Crystal	Space group	System	Method	Relative weight of four-phonon processes in the scattering of heat-conducting phonons at room temperature (r2SCAN+U Boltzmann transport) [%]	Mean free path at which the normalized cumulative κ_ph reaches 0.5 at room temperature in r²SCAN+U BTE calculations [nm]
CaZn7Ni8O16	R-3m	temperature: 300	r2SCAN+U	11.1	38.3